Simulation summary

Q: What does HSE06 (relaxed in HSE06) give for V_O defect in amorphous In-Ga oxide, In/Ga = 1/1 (mean over sites, Fermi level at the conduction band minimum, against ½O₂) (remark: a learned potential made the glass; not checked against measurements; some of its traps are shallow in r2SCAN, and may ionise in a larger cell)?
A: The formation energy at charge 0 is 3.55 eV.

Task: estimate the scalar-relativistic Hartree-Fock result for an isolated pair of neutral Co and Xe atoms (lowest electronic state found, relative to the separate atoms) (remark: not checked against measurements).
Answer: potential energy of interaction with the atoms 0.7 Å apart 690.9 eV, potential energy of interaction with the atoms 0.8 Å apart 429.7 eV, potential energy of interaction with the atoms 0.9 Å apart 268.0 eV, potential energy of interaction with the atoms 1 Å apart 167.7 eV, potential energy of interaction with the atoms 1.1 Å apart 108.5 eV and potential energy of interaction with the atoms 1.2 Å apart 72.98 eV

Task: estimate the ωB97M-V//ωB97X-D3(BJ) result for gaseous MoO2Cl2(OMe2) (name: dichloro(dimethyl ether)dioxomolybdenum).
Answer: weight of O-centered 2p orbitals in the vertical-ionization hole orbital 61 %, weight of H-centered 1s orbitals in the vertical-ionization hole orbital 17 %, weight of Cl-centered 3p orbitals in the vertical-ionization hole orbital 14 %, weight of C-centered 2p orbitals in the vertical-ionization hole orbital 7 % and RMS radius of the orbital vacated by vertical ionization 1.8 angstrom

Task: estimate the r2SCAN+rVV10 result for vacancy-compensated Sr-doped Hf₀.₇₅Zr₀.₂₅O₂ (monoclinic, P21/c) with 6.25% Sr on cation sites and 3.12% vacancies on O sites (stress-free, Hf₂₃Zr₇Sr₂O₆₂ SQS supercell, one configuration) (remark: not checked against measurements).
Answer: short lattice constant of the pseudocubic cell 5.104 angstrom, intermediate pseudocubic lattice constant 5.231 angstrom and largest pseudocubic lattice parameter 5.281 angstrom

Q: What does ωB97X-D3(BJ) give for gaseous SeI3⁺ (singlet, cation of: selenium triiodide)?
A: The zero-point vibrational energy is 0.065 eV.

Q: What does r²SCAN give for Pca2₁ Hf₀.₅Zr₀.₅O₂ with 6.25% Gd on cation sites, compensated by vacancies on 1.56% of O sites (ε = -1% (biaxial), (111) film, Hf₁₅Zr₁₅Gd₂O₆₃ SQS supercell, uniform P reversal, spacer and polar layers trading places) (remark: not checked against measurements)?
A: The activation barrier for ferroelectric switching is 49.0 meV per formula unit, the total energy change on polarization reversal with the dopant configuration frozen is 19.7 meV per formula unit and the half of the polarisation reversal 2P_s along the c-axis is 48.9 μC cm⁻².

Task: estimate the r²SCAN result for a native O interstitial (Oᵢ) in α-quartz SiO₂ (charge 0, C1 symmetry, atom: the defect's O, with 1 O and 1 Si as neighbours).
Answer: valence angle ∠(O–O–Si) 97 degrees

Q: What does r2SCAN+rVV10 give for vacancy-compensated Lu-doped Hf₀.₅Zr₀.₅O₂ (monoclinic, P21/c) with 18.8% Lu on cation sites and 4.69% vacancies on O sites (stress-free, Hf₁₃Zr₁₃Lu₆O₆₁ SQS supercell, one configuration) (remark: the monoclinic phase is strongly distorted)?
A: The monoclinic cell angle is 98.5 degrees and the volume per cation site is 35.24 Å^3.

Task: estimate the harmonic transition-state theory on rev-vdW-DF2 result for the surface reaction CHNH_ads → CH_ads + NH_ads over Ru(101̄1) (remark: this method missed its lab check on barriers).
Answer: log10 of the rate constant of the forward reaction in s⁻¹ at 200 °C 2.9, log10 of the rate constant of the forward reaction in s⁻¹ at 300 °C 4.7, log10 of the rate constant of the forward reaction in s⁻¹ at 400 °C 6.0 and log10(k_rev/s⁻¹) at 300 °C, per site at unit coverages -6.1

Task: estimate the rev-vdW-DF2 result for V (Im-3m).
Answer: cohesive energy 5.56 eV atom⁻¹
Experimentally, it has a cohesive energy of 5.28 eV per atom (heat of sublimation).

Task: estimate the ωB97M-V//ωB97X-D3(BJ) result for the vapor-phase conversion of ScCl₃ and SiH₂I₂ into ScCl₂I and SiH₂ClI by exchange of ligands (remark: not checked against measurements).
Answer: activation enthalpy at 298 K relative to the separated reactants on the singlet surface 13.2 kJ mol⁻¹

Q: What does r²SCAN give for a Ni atom occupying a Ga lattice site (Ni_Ga) in hexagonal GaN (charge-neutral, N↑ − N↓ = 3)?
A: The off-centre shift of nickel relative to the lattice site is 0.01 angstrom.

Q: What does HSE06 (partly with r2SCAN force constants) + T-matrix and Boltzmann transport give for a N atom occupying an O lattice site (N_O) in ZnInGaO₄ (R3m) (direction-averaged, 1×10²⁰ cm⁻³ neutral defects on Ga3Zn1-coordinated oxygen sites of the ordered structure, 1 unpaired spin each) (remark: the same calculation in r2SCAN missed its lab check; leaves out scattering by the defect's spin or reorientation; the real, disordered material conducts heat much less well)?
A: The κ_ph at T = 200 K is 43.7 W/m-K, the κ_ph at T = 400 K is 17.5 W/m-K and the κ_ph at T = 600 K is 10.9 W/m-K.

Task: estimate the r2SCAN-D4//ωB97X-D3(BJ) result for the gas-phase dissociative ionization e⁻ + GeMe(SiH3) → GeMe + SiH3⁺ + 2 e⁻ (remark: not checked against measurements).
Answer: thermochemical threshold at 0 K 10.60 eV

Q: What does GGA-PBEsol give for Ca2AgSi3 (Fmmm) (r2SCAN structure, axes a < b < c)?
A: The ρ₀λ product along a (constant mean free path approximation) is 41.3 ×10⁻¹⁶ Ω m², the ρλ along the b axis at constant λ is 89.2 ×10⁻¹⁶ Ω m², the resistivity–mean free path product for transport along c, constant-λ approximation is 71.3 ×10⁻¹⁶ Ω m² and the ρ·λ (constant-MFP model, with ρ taken as 3/Tr σ) is 60.7 ×10⁻¹⁶ Ω m².

Task: estimate the LAK on r2SCAN geometries result for a Zn atom (bonded to 4 O; 3.90 Å from the defect) at an O vacancy holding one H (charge +1; as H on metal; the missing O was bonded to 2 Ga and 2 Zn; nearest metals Ga at 1.8 Å, Ga at 2.3 Å, Zn at 2.3 Å, Zn at 2.5 Å and Zn at 3.2 Å) in amorphous In-Ga-Zn oxide (In:Ga:Zn = 1:3:6) (remark: such values missed their lab check; a learned potential made the glass).
Answer: nuclear quadrupole coupling constant C_Q of ⁶⁷Zn -33.7 MHz

Q: What does optB88-vdW//r2SCAN+rVV10 give for the reaction AlEt3 → C6H14Al* + H* (by C-H scission; AlEt3 = triethylaluminium) at a full inhibitor layer of aniline (bound by aniline → C6H6N* + ½ H2; 2.6 per nm²) on clean Mo(110) surface (supercell area of 1.54 nm²) (remark: not checked against measurements; other bonds change too)?
A: The E(adsorbed products) − E(separated reactants) is 0.22 eV.

Q: What does HSE give for a Sb atom occupying a Si lattice site (Sb_Si) in Si₂N₂O (Cmc2₁) (minimum-energy configuration at every charge state) (remark: not checked against measurements)?
A: The (+/0) thermodynamic transition level above the valence band edge is 3.16 eV, the pressure coefficient of the (+1/0) charge transition level with respect to the valence band edge is 25 meV/GPa and the pressure coefficient of E_C − ε(+1/0) is 33 meV/GPa.

Q: What does r2SCAN+rVV10 give for vacancy-compensated Sr-doped HfO₂ (monoclinic, P21/c) with 3.12% Sr on cation sites and 1.56% vacancies on O sites (coherent with the (111) plane of the polar phase at +2% biaxial strain, in its own most stable orientation, one SQS supercell (Hf₃₁SrO₆₃)) (remark: not checked against measurements)?
A: The energy difference from the polar Pca2_1 film, E − E_film(Pca2_1) is -7.1 meV per formula unit.

Task: estimate the rev-vdW-DF2 result for Ge-doped Rh(100) (one substitutional dopant, site 1.8 Å below the surface).
Answer: z(Ge) − z(top atoms of clean surface) -1.82 angstrom, deviation of the germanium atom from the regular lattice position 0.01 angstrom, nearest-neighbor Ge–Rh distance 2.61 angstrom, Ge Bader charge 0.57 e and max. host atom displacement 0.02 angstrom

Task: estimate the harmonic transition-state theory on optB88-vdW//rev-vdW-DF2 result for BO* dissociation to B* and O* on the Si-terminated NbSi₂(101̄2) surface (remark: the same calculation in rev-vdW-DF2 missed its lab check on barriers; the surface itself rearranges).
Answer: log10(k_rev/s⁻¹) at 300 °C, per site at unit coverages 0.7

Task: estimate the rev-vdW-DF2//r2SCAN+rVV10 result for tricarbonyl(trimethylenemethane)ruthenium adsorbed on a full inhibitor layer of aniline (bound by aniline + OH* → C6H6N* + H2O; 3.9 per nm²), less one molecule per cell, on non-crystalline Ta₂O₅ with 4.7 surface OH groups per square nanometer (supercell area of 1.27 nm²) (remark: not checked against measurements; one patch of a glass that a learned potential made; the slab has a lower form).
Answer: adsorption energy of the intact molecule, negative when bound -0.50 eV

Q: What does LAK on r2SCAN geometries give for an O atom (bonded to 3 Ga; 3.16 Å from the defect) at an O vacancy holding one H (charge +1; as H on metal; the missing O was bonded to 3 Ga; nearest metals Ga at 1.7 Å, Ga at 1.9 Å, Ga at 2.5 Å, Ga at 3.1 Å and Ga at 3.5 Å) in Ga₂O₃ with an amorphous structure (remark: such values missed their lab check; a learned potential made the glass)?
A: The oxygen-17 quadrupolar coupling C_Q is 5.62 MHz.

Q: What does detailed balance with unit sticking on rev-vdW-DF2 give for cyclo[C(CCH₂)CHCHCHCH] on Ru/Si-terminated CsCl-type RuSi(110) (remark: this method missed its lab check on binding energies)?
A: The common logarithm of the desorption rate coefficient k_des in s⁻¹ at 200 °C is -7.0, the common logarithm of the desorption rate coefficient k_des in s⁻¹ at 300 °C is -2.3 and the common logarithm of the desorption rate coefficient k_des in s⁻¹ at 400 °C is 1.0.